Crystal	Symmetry	Case	Method	Remark	Log10 of the equilibrium pairing constant (the pairs' concentration over the product of the lone atoms', all per host atom, in dilute solution at 100 °C)	Log10 of the equilibrium pairing constant (the pairs' concentration over the product of the lone atoms', all per host atom, in dilute solution at 400 °C)
elemental ruthenium (Ru)	P6<sub>3</sub>/mmc	Ta_Ru-C_i pair, 96-atom host supercell	RPBE on rescaled r2SCAN geometries	not checked against measurements; only an order of magnitude, with no vibrational entropy	3.7	2.5